When MgNiY2 (space group P4/mmm, no. 123) is calculated with GGA-PBEsol, the compression modulus is 57 GPa.

When Ru4RhAl5 (space group P4/mmm) is calculated with GGA-PBEsol, the compression modulus is 219 GPa.

When RuSr2N2 (space group I4/mmm, no. 139) is calculated with MACE-MPA-0 (machine-learned potential), the compression modulus is 62 GPa.

We ran SevenNet-l3i5 (machine-learned potential) on MoNbZr2C3 (space group R3m, no. 160) and found that its compression modulus is 192 GPa.

When Ba2Sr2AsBiO (space group Imm2, no. 44) is calculated with HISS, the compression modulus is 39 GPa.

We ran HSE on NbTaP2 (space group Pmm2, no. 25) and found that its compression modulus is 216 GPa.

We ran MACE-MPA-0+D3(BJ) (machine-learned potential) on SnBaLiNaO4 (space group I-4, no. 82) and found that its compression modulus is 69 GPa.

When PbCdO3 (space group R-3, no. 148) is calculated with GGA-PBEsol, the compression modulus is 125 GPa.